Simulation summary

DFT (PBEsol) predicts that α-O3W (P4/nmm) (remark: doubtful: two programs disagree under PBEsol) has a bulk modulus K of 187 GPa. In the lab, O3W (P21/c) shows a bulk modulus of 27 GPa.

DFT (PBEsol) gives Al3As4Ga3P2 (Pmm2) a bulk modulus K of 76 GPa.

PBEsol+D3(BJ) predicts that Cu2I4Mg (I-42m) has a bulk modulus K of 30 GPa.

SevenNet-0 (machine-learned potential) gives Y2Sc2Cu4O4TeSe3 (I4mm) a bulk modulus K of 77 GPa.

PET-OMat-S (machine-learned potential) gives Al3LiNi3Sc3Zn2 (Imm2) a bulk modulus K of 101 GPa.

DFT (PBEsol) gives Ru3RhAl4 (P4/mmm) a bulk modulus K of 218 GPa.

vdW-DF-cx predicts that Al2ScY (P4/mmm) has a bulk modulus K of 71 GPa.

PET-OMAD-S (machine-learned potential) gives Au7Cu2 (P-62m) a bulk modulus K of 162 GPa.

HISS gives Br3CsMn (P63/mmc) (remark: not the ground state) a bulk modulus K of 13 GPa.

SevenNet-0 (machine-learned potential) gives AlGaO2Zr12 (R-3) a bulk modulus K of 110 GPa.

DFT (PBEsol) gives Pd2Si2Zn (C2/m) a bulk modulus K of 136 GPa.

DFT (r2SCAN) predicts that Au3PdSr4Zn4 (Pm) has a bulk modulus K of 54 GPa.

DFT (r2SCAN) gives Al3Ni3Ru2Si2 (Amm2) a bulk modulus K of 210 GPa.

MACE-MPA-0 (machine-learned potential) gives CuMg4Pd5 (P4/mmm) (remark: doubtful: the cell is unstable against strain in DFT) a bulk modulus K of 97 GPa.

MACE-MPA-0 (machine-learned potential) predicts that B4Cr2NbTa (Cm) has a bulk modulus K of 286 GPa.

PET-OMat-S (machine-learned potential) predicts that AsIn6P4Sb (Pm) has a bulk modulus K of 51 GPa.